diamond (111) terminated with 2/3 F and 1/3 H under −2% strain
functional: PBEsol
remark: counted from the hydrogen-terminated face
induced surface stress: -1.33 N/m

⅔ H + ⅓ F on Si(111) at −1% strain
functional: LDA
remark: counted from the hydrogen-terminated face
induced surface stress: -0.0805 N/m